diamond cubic Si (Fd-3m), interstitial Os, charge +1, spin 1/2, about D2d symmetry by r²SCAN on HSE06 geometries (remark: sensitive to the k-mesh) -> total spin population on the Os atoms 0.40 electrons, total spin population on the Si atoms 0.61 electrons
the gas-phase reaction Si2H6 + HF → SiH2(SiH3)F + H2 by r²SCAN-D4//PBE0-D3(BJ) -> ΔrH(298 K) -107.5 kJ/mol
oxygen vacancy (V_O) close to the interface between amorphous Al2O3 and amorphous InGaZn4O7, 3.9 Å from interface 2 in a-Al2O3, coordinated by 4 Al by HSE06 (remark: one site in one model; one charge is only metastable; this method missed its lab check) -> (+1/0) charge transition level above the a-InGaZn4O7 VBM 3.54 eV, trap depth below the conduction band of amorphous InGaZn4O7, +1/0 transition -1.06 eV, (+1/0) charge transition level above the a-Al2O3 VBM 3.42 eV, trap depth below the conduction band of amorphous Al2O3, +1/0 transition 2.02 eV
reactant complex of the gas-phase protolysis NiCp2 + N2H4 → Ni(NH2NH)Cp + CpH, in the S = 1 spin state by r²SCAN-D4//ωB97X-D3(BJ) (remark: not checked against measurements) -> relative enthalpy ΔH at 298 K (isolated reactants taken as zero) -12.6 kJ/mol
W (110), bare, reaction Hf(NMe2)4 → C8H23HfN4* + H* (by C-H scission; Hf(NMe2)4 = tetrakis(dimethylamido)hafnium) at a full inhibitor layer of hexanethiol (bound by HexSH → C6H13S* + ½ H2; 6.1 per nm²), less one molecule per cell,, lateral cell area: 1.48 nm² by r²SCAN+rVV10 (remark: not checked against measurements; from a constrained structure, not a true saddle; the inhibitors move aside, over an unknown barrier; the reference layer relaxed to a lower form) -> transition-state energy referenced to the reactants at infinite separation 4.97 eV, barrier height measured from the adsorbed state 5.72 eV, increase in TS energy caused by the inhibitor, relative to the uninhibited surface, each at its best site 8.58 eV
4-layer stack of MoSi2N4 in AbBcBbA BcCaCcB CaAbAaC AbBcBbA stacking, atomic planes listed from the bottom, A/B/C for anions and a/b/c for cations by rev-vdW-DF2 (remark: not checked against measurements) -> theoretical energy gap 1.32 eV
monoclinic IGZO (P2/m), iron-for-gallium substitution (Fe(Ga)), Ga and Zn ordered in rows, charge +1, spin 2, about Cs symmetry, nucleus: Zn with 4 O at 1.97 to 2.00 Å, 3.33 Å from the atom with the most spin, mean of 2 alike by DD-PBE0 on HSE06 geometries -> integrated spin magnetization in the atom's Voronoi volume 0.007 electrons
CO adsorbed on GaN(0001), with OH on three in four of the top Ga atoms and H2O on the rest, coverage 0.95 per nm², intact by HSE06-D3//r²SCAN+rVV10 (remark: not checked against measurements; the slab has an unscreened polarization field; the surface is metastable, as it has a lower form; at best metastable, as a reacted form is lower in r2SCAN+rVV10) -> adsorption energy, negative when adsorption is favourable -0.21 eV
gas-phase dissociative electron attachment e⁻ + ZnCl(NMe2) → ZnCl + NMe2⁻ by r²SCAN-D4//ωB97X-D3(BJ) (remark: not checked against measurements) -> thermochemical threshold at 0 K 2.21 eV
Ru (0001), bare, inhibitor layer of 1,3-dimethylimidazol-2-ylidene (bound by IMe → C5H7N2* + ½ H2), lateral cell area: 1.57 nm² by rev-vdW-DF2//r²SCAN+rVV10 (remark: r2SCAN+rVV10 missed its lab check on layers' densities and losses) -> number of molecules per unit area at saturation (until sites run out or further molecules gain over 2.0 eV less than the first) 3.8 molecules per nm²
HCl-adsorbed rutile TiO2(110) (surface density 5.2 HCl nm⁻², no preadsorbed species), lateral cell area of 1.15 nm² by r²SCAN+rVV10 (remark: a rebuilt layer, which a real surface needn't reach; sensitive to the slab's thickness) -> highest occupied state of the slab's upper half relative to the vacuum level -7.60 eV, lowest empty level of the top half of the slab, measured from vacuum -5.52 eV
the reaction Al(N(CH3)2)Cl* → AlCl* + N(CH3)2* on Al-terminated RuAl(100) by harmonic transition-state theory on RPBE//rev-vdW-DF2 -> log10 of the forward rate constant in s⁻¹ at 200 °C 2.1, log10 of the forward rate constant in s⁻¹ at 300 °C 4.0, log10 of the forward rate constant in s⁻¹ at 400 °C 5.4, log10(k_rev/s⁻¹) at 300 °C, per site at unit coverages 9.3
solid Hf(C6H6NO)2(NMe2)2 (C6H6NO has SMILES Cc1cccc([O-])n1), molecular solid in P-1, primitive cell of 2 formula units, assumed to pack like the corresponding titanium compound by rev-vdW-DF2 (remark: this method missed its lab check on differences between like compounds; this functional's sublimation energies depend on the pseudopotentials) -> electronic energy change on sublimation (no vibrational terms) 132.4 kJ/mol, enthalpy of sublimation at 298 K, estimated as the static sublimation energy minus 2RT 127.4 kJ/mol, rigid-molecule static sublimation energy (in-crystal molecular geometry) 138.9 kJ/mol, intramolecular energy change on going from the crystal conformation to the relaxed gas-phase conformation -6.5 kJ/mol
cyclo[CH(SiCl)CHCHCHCH] adsorbed on Ni/Si-terminated NiSi(010) (axes b < a < c) by RPBE//rev-vdW-DF2 (remark: the same calculation in rev-vdW-DF2 missed its lab check) -> formation energy relative to HCl(g), SiH4(g), CH4(g) and H2(g) 4.85 eV
[Ga(NH3)3(H2O)3]³⁺(aq) ⇌ [Ga(NH3)3(OH)(H2O)2]²⁺(aq) + H⁺(aq) by ωB97M-V/SMD//B3LYP-D4 with 12 explicit outer waters (remark: this method missed its lab check; the method's mean absolute error on like measurements is 1.6 log units) -> acidity constant pK_a at 25 °C 2.3, standard Gibbs free energy of reaction at 25 °C 13.0 kJ/mol
the reaction Mo(NH)I* → MoNI* + H* on Mo/N-terminated β-Mo2N(001) by rev-vdW-DF2 (remark: the program warned about an electronic state) -> breaking N-H bond distance at the TS 1.47 Å, rigid-slab imaginary frequency at the first-order saddle point, given as a positive number 1329 cm^-1, net Bader charge of the adsorbate at the transition state -0.74 e, zero-point energy contribution to the forward activation barrier -0.15 eV